{"compound": "(0001) face of bare cobalt", "system": "ordered monolayer of the alcohol C18H38O (R-OH → RO* + ½ H2, R = octadecyl)", "method": "r²SCAN+rVV10 on rev-vdW-DF2 geometries", "remark": "this kind of calculation missed its lab check", "grafting density σ with minimum energy per molecule (σ = 3.81, 4.76 or 5.44) [molecules/nm²]": 3.81}
{"compound": "amorphous Si3N4 with 4.3 F and 4.3 NH per nm²", "system": "etch step (*N)SiF3 + Cl(g) → *N• + SiClF3(g) (Cl• breaking the last Si-N back bond, from the Si side; once the site has reacted with 2 HF), site with one Si atom initially bonded to three F (1.57, 1.58, 1.58 Å) and one N (1.67 Å), 1.16 nm² surface cell", "method": "r²SCAN+rVV10", "remark": "this method missed its lab check on barriers; a higher saddle may lie on the way; its edge-sharing tetrahedra may be unusually reactive; one patch of a glass that a learned potential made; one site of one small amorphous model; semilocal DFT tends to lower or remove radicals' barriers; the surface is metastable, as it has a lower form", "activation barrier relative to the adsorbed state [eV]": 1.11, "overall barrier including desorption (largest rise from any state to a later one) [eV]": 1.56}
{"compound": "adsorbed SiH3N(CH3)2 on the silicon-terminated (110) surface of Mo3Si already bearing 3.0 CO per square nanometer", "system": "slab area 1.35 × 10⁻¹⁴ cm² per cell", "method": "optB88-vdW//rev-vdW-DF2", "remark": "the same calculation in rev-vdW-DF2 missed its lab check on clean surfaces", "adsorption energy ΔE_ads (exothermic negative) [eV]": -2.15, "shift in adsorption energy vs. the clean surface (positive if weaker) [eV]": -0.05}
{"compound": "nitrogen on the oxygen site near the Al2O3/GaN(0001) interface", "system": "2.7 Å into the amorphous Al2O3 from interface 1, the Ga face, (0001), of GaN against Al2O3, at a site bonded to 3 Al, Fermi level at the VBM of GaN, against N2 molecules and O2 molecules", "method": "DFT-r2SCAN", "remark": "one site in one model; not checked against measurements", "E^f (q = 0) [eV]": 4.91, "E^f (q = -1) [eV]": 5.86}
{"compound": "rhombohedral LaAlO3", "system": "vacant La site, spin magnetic moments of 4 and 3 μB in charge states +1 and 0, respectively", "method": "DD-r²SCAN", "remark": "the spin is unsure; such values missed their lab check", "vertical emission energy for radiative electron capture at charge state +1 [eV]": 4.33, "vertical photoionization energy for hole emission from charge state +1 [eV]": 1.92}
{"compound": "Ir(cycloocta-1,5-diene)(C5H5)_ads + O_ads → Ir(cyclo[CCH2CH2CHCHCH2CH2CH])(C5H5)_ads + OH_ads on the (111) facet of iridium", "system": "cod: 1,5-cyclooctadiene", "method": "harmonic transition-state theory on optB88-vdW//rev-vdW-DF2", "remark": "the same calculation in rev-vdW-DF2 missed its lab check on barriers; an adsorbate's ring lies on the surface, and has nearly left its metal; a lower path, on which other bonds change too, may exist", "log10(k_rev/s⁻¹) at 300 °C, per site at unit coverages": -10.7}
{"compound": "antipolar Pbca-Hf0.75Zr0.25O2 with 6.25% of the host cations replaced by germanium", "system": "zero external stress, random alloy modelled by one Hf23Zr7Ge2O64 SQS", "method": "HSE06 on r²SCAN+rVV10 geometries", "remark": "not checked against measurements", "HOMO energy relative to the polar Pca2_1 phase, anion-aligned [eV]": 0.12, "CBO with respect to the polar Pca21 phase, aligned at the anions [eV]": -0.30}
{"compound": "H (isolated adatom) on ZrO2 (monoclinic, bare (-111) face)", "method": "r²SCAN+rVV10", "remark": "may depend on the cell and k-mesh", "closest O separation at the diffusion saddle point (lowest-barrier hop) [Å]": 1.19, "height above the topmost atom of the clean surface at the saddle point of the lowest-barrier hop [Å]": -0.12, "Bader charge at the saddle point of the lowest-barrier hop [e]": 0.58, "absolute Hirshfeld spin moment of the adatom at the saddle point of the easiest hop [Bohr magnetons]": 0.00}
{"compound": "α-Al2O3", "space_group": "R-3c", "system": "Ru dopant on an Al site, charge +2, spin 3/2, about C3 symmetry, nucleus: Al with 6 O at 1.84 to 1.96 Å, 3.33 Å from the atom with the most spin, mean of 3 alike", "method": "DFT-HSE06", "remark": "the isotropic part lacks core polarization", "²⁷Al isotropic hyperfine coupling constant [MHz]": 1.61, "²⁷Al anisotropic hyperfine constant b (A∥ = a + 2b) [MHz]": 0.82}
{"compound": "gallium zinc oxide (amorphous, 1 Ga per 2 Zn)", "system": "O atom (bonded to 2 Ga and 1 Zn; 2.62 Å from the defect) at interstitial H (charge -1; as H on metal; nearest metals Zn at 1.7 Å, Ga at 1.7 Å, Ga at 2.7 Å, Zn at 2.8 Å and Zn at 3.1 Å)", "method": "HSE06 on r²SCAN geometries", "remark": "such values missed their lab check; a learned potential made the glass; usually not the lowest form at this charge", "¹⁷O quadrupole coupling C_Q (eQV_zz/h) [MHz]": 5.88}
{"compound": "SiH3N(CH3)2 adsorbed on a silicon-terminated C54 TiSi2(111) surface already carrying 1.7 C6H6 per square nanometer", "system": "slab area 1.82 × 10⁻¹⁴ cm² per cell", "method": "rev-vdW-DF2", "q_Bader(ads) [e]": -0.64, "work-function difference between the surface with and without the adsorbate [eV]": -0.26, "highest-frequency harmonic mode of the adsorbate [cm⁻¹]": 3016}
{"compound": "Ru", "space_group": "P63/mmc", "system": "random substitution of ruthenium by cobalt, 3.1 per 100 host sites, ferromagnetic initial configuration", "method": "DFT-PBEsol", "average magnitude of the atomic magnetic moments [Bohr magnetons]": 0.00, "largest local magnetic moment magnitude [Bohr magnetons]": 0.37}
{"compound": "wurtzite GaN", "space_group": "P63mc", "system": "As on N's site next to Zn on Ga's site, charge +1, atom: As with 3 Ga at 2.30 Å and 1 Zn at 2.35 Å, part of the defect", "method": "DFT-r2SCAN", "remark": "the ground state's spin is unsure", "net Bader charge on As in the ground state [e]": -0.55}
{"compound": "decomposition of surface-bound CH3OH to surface-bound CH2OH and H on Rh(111) with 11.9 coadsorbed F atoms per nm²", "system": "slab area 1.01 × 10⁻¹⁴ cm² per cell", "method": "r²SCAN+rVV10//rev-vdW-DF2", "remark": "the same calculation in rev-vdW-DF2 missed its lab check on clean surfaces' barriers; includes a transfer of charge that depends on the cell, and is probably overstated; the barrier may be too high, as the path starts above the reactants' lowest state; only an estimate, as no saddle converged; the slab's lower magnetic state isn't used", "E_a,rev (from separately adsorbed products) [eV]": 0.97}
{"compound": "interstitial B near the interface of HfO2/SiO2 on Si(001) (model 2)", "system": "0.0 Å into the amorphous SiO2 from interface 3, the second interface of SiO2 with HfO2, bonded to 2 O at charge +3, bonded to 2 Hf + 1 O at charge -1", "method": "DFT-r2SCAN", "remark": "one site in one model; one charge is only metastable; includes a wider rearrangement of the stack; not converged with the cell's size; its depth differs with its charge; the same calculation in HSE06 missed its lab check", "ε(+3/+2) − E_VBM, Si [eV]": -0.24}
{"compound": "solid In2(NHtBu)2(NMe2)4", "system": "molecular crystal, sp. gr. P21/c, Z(primitive) = 2, assumed isotypic with the Al analogue", "method": "rev-vdW-DF2", "remark": "the real compound may be bridged, and far less volatile", "volumetric mass density [g/cm³]": 1.538, "lattice parameter (unique axis) [Å]": 15.910}